DFT results

| Crystal | System | Functional | Remark | Nearest-neighbour distance from the molecule's O to surface Cu [Å] | Vertical position of the precursor's Ru atom relative to the topmost non-hydrogen atom of the unperturbed layer, positive above [Å] | sum of the Bader net atomic charges over the adsorbed molecule [e] |
|---|---|---|---|---|---|---|
| bare Cu(111) | tricarbonyl(trimethylenemethane)ruthenium adsorbed on a full inhibitor layer of methanesulfonic acid (bound by MeSO3H → CH3SO3* + ½ H2; 5.4 per nm²), less one molecule per cell,, 1.48 nm² cell | r2SCAN+rVV10 | the reference layer relaxed to a lower form | 3.04 | 1.6 | 0.00 |